MS-PBEl run on cubic Ru11Si5 (space group Pm-3m), in the unit cell of Fe11Si5 finished: DOS near EF (about ±0.4 eV) = 0.648 states/eV per atom
PBEsol run on rhombohedral Ti3O (space group R32), at 2 gigapascals finished: DOS near EF (about ±0.4 eV) = 0.715 states/eV per atom
r2SCAN run on orthorhombic HfGe (space group Pnma) finished: DOS near EF (about ±0.4 eV) = 0.263 states/eV per atom, GH = 71.42 GPa, E_Hill = 182.5 GPa, VRH Poisson's ratio = 0.278, polycrystalline longitudinal sound velocity = 4.497 km s⁻¹, transverse acoustic velocity vT in polycrystalline form = 2.494 km s⁻¹
LDA run on monoclinic Sc6Bi2SbTe3 (space group C2/m), -4.5% (001) biaxial strain, out-of-plane dimension fixed finished: DOS near EF (about ±0.4 eV) = 0.505 states/eV per atom
PBEsol run on tetragonal Ta2MoPd9 (space group P4/mmm) finished: DOS near EF (about ±0.4 eV) = 0.883 states/eV per atom, spin polarisation in the vicinity of the Fermi level = 28.97 %, maximum local spin moment = 2.194 μ_B
PBEsol run on tetragonal Y6AlN7 (space group I4/mmm), in the unit cell of Sc6AlN7 finished: DOS near EF (about ±0.4 eV) = 0.115 states/eV per atom
PBEsol run on tetragonal Sc2Hf5ZrN8 (space group I4/mmm), at 4 gigapascals finished: DOS near EF (about ±0.4 eV) = 0.278 states/eV per atom
r2SCAN run on trigonal Ga2NSb (space group P3m1) finished: DOS near EF (about ±0.4 eV) = 0.254 states/eV per atom
HISS run on tetragonal MgCrRh4Ga2 (space group P4/mmm) finished: DOS near EF (about ±0.4 eV) = 0.204 states/eV per atom, maximum local spin moment = 3.230 μ_B
r2SCAN run on Ti2TaNbNi2Al10 (space group I4/mmm) finished: DOS near EF (about ±0.4 eV) = 0.635 states/eV per atom, spin polarisation in the vicinity of the Fermi level = 6.17 %, maximum local spin moment = 0.606 μ_B
PBEsol run on rhombohedral Zn2SbV3O8 (space group R-3m) (remark: not the ground state) finished: DOS near EF (about ±0.4 eV) = 0.448 states/eV per atom, spin polarisation in the vicinity of the Fermi level = 72.14 %, GH = 57.96 GPa, E_Hill = 154.5 GPa, C11 = 205.5 GPa, C12 = 96.02 GPa
r²SCAN+rVV10 run on trigonal Zr2V2PtSe10 (space group P3m1), in the unit cell of Zr2Sn2PtSe10 finished: DOS near EF (about ±0.4 eV) = 0.388 states/eV per atom, spin polarisation in the vicinity of the Fermi level = 70.47 %, maximum local spin moment = 1.649 μ_B
SOGGA11 run on tetragonal Ru2Co11NiZn2 (space group I4/mmm), +2% (001) biaxial strain, out-of-plane dimension fixed finished: DOS near EF (about ±0.4 eV) = 1.692 states/eV per atom, spin polarisation in the vicinity of the Fermi level = -25.55 %, maximum local spin moment = 1.446 μ_B
optPBE-vdW run on orthorhombic VCo4Ga3 (space group Cmcm), at 2.5 gigapascals finished: DOS near EF (about ±0.4 eV) = 0.743 states/eV per atom, spin polarisation in the vicinity of the Fermi level = 29.21 %, maximum local spin moment = 0.523 μ_B
TM run on tetragonal YSn3 (space group I4/mmm) finished: DOS near EF (about ±0.4 eV) = 0.472 states/eV per atom
r2SCAN run on monoclinic TaNiPt (space group C2/m), (001) plane strained biaxially by +3% finished: DOS near EF (about ±0.4 eV) = 0.474 states/eV per atom, strain-induced change in total energy = 33.66 meV atom⁻¹, average in-plane stress (tensile positive) = 11.24 GPa